Simulation summary

r2SCAN on r2SCAN+rVV10 geometries run on α-cristobalite SiO2(101) with 4.9 single silanols per nm², adsorbed product of the step O-Ge(OEt)3* + Sb(SiMe3)3 → O-Ge(OEt)2(Sb(SiMe3)2)* + SiMe3(OEt) (earlier: Ge(OEt)4 binds at O-H and loses OEt as EtOH), coverage 0.61 per nm² (remark: the product may have lower forms) finished: shift of the vacuum level by the adsorbate (relative to the adsorbate-free surface) = -0.94 eV
r2SCAN on r2SCAN+rVV10 geometries run on clean m-HfO2(-111), intact adsorbed thiophene, adsorbate coverage of 0.76 per nm² finished: shift of the vacuum level by the adsorbate (relative to the adsorbate-free surface) = -0.49 eV
r2SCAN on r2SCAN+rVV10 geometries run on Si(100)-(2×1):F with F–Si–Si–F dimers, reacted CO2 (inserted into a surface Si-Si bond), adsorbate coverage of 0.85 per nm² (remark: other products may be lower) finished: shift of the vacuum level by the adsorbate (relative to the adsorbate-free surface) = 0.30 eV
r2SCAN on r2SCAN+rVV10 geometries run on (2×1)-reconstructed Ge(100) surface with one Ge–OH and one Ge–H per dimer, all Ge–OH on the same side of the row, reacted HBr (split into Br (with no bond to the surface) and H (on O)), adsorbate coverage of 0.78 per nm² (remark: other products may be lower) finished: shift of the vacuum level by the adsorbate (relative to the adsorbate-free surface) = 0.26 eV